Computed values

| crystal | case | method | remark | net Mo loading per cycle at T = 200 °C [atoms/nm²] |
|---|---|---|---|---|
| thermal ALD of Mo on Mo(321) from Mo(CH2CHCH2)Cp(CO)2, then O3, then H2 | doses: 10 Pa for 2 s then 100 Pa for 10 s then 100 Pa for 10 s, with 5 s purges | a mean-field microkinetic model on rev-vdW-DF2 (worse than guessing on published processes) | this model missed its lab check; every site acts as a step edge in the model; the precursor already loosens a ligand as it lands; the model has no sink for the precursor's carbon, so any that stays limits growth; saturation is unsure, as dense layers rebuild the surface; by-products leave only because the model's crowding weakens their binding; self-limited growth, with solid MoO2 favoured | 2.6 |